First-principles data

## amorphous In-Ga-Zn oxide (In:Ga:Zn = 1:3:6), Zn atom (neighbours O at 1.89, 2.04 and 2.06 Å; H at 1.66 Å; nearest metal Zn at 2.68 Å; 1.66 Å from the defect) at an O vacancy holding one H (charge +1; as H on metal; the missing O was bonded to 4 Zn; nearest metals Zn at 2.0 Å, Zn at 2.0 Å, Zn at 2.9 Å, Zn at 2.9 Å and Zn at 3.3 Å)
r²SCAN ΔSCF results
remark: not checked against measurements; a learned potential made the glass; without the cell's charged background, about 0.2 eV higher per unit of positive charge
Zn 2p chemical shift in binding energy, referenced to the average of all Zn sites in the defect-free film: 0.70 eV

## a-HfO2/a-InGaZn4O7 stack, Zn atom (bonded to 3 O at 1.97 to 2.06 Å and 1 Zn at 2.79 Å; 1.8 Å from the defect's centre; 5.6 Å into the amorphous InGaZn4O7 from the interface) at an O vacancy (charge 0; 5.5 Å into the amorphous InGaZn4O7 from the interface) in a stack
HSE06 ΔSCF results
remark: atoms' shifts narrowly missed their lab check; one small model of the interface
ΔE_B(Zn 2p) referenced to the average line position inside the a-InGaZn4O7 layer without the defect: -0.15 eV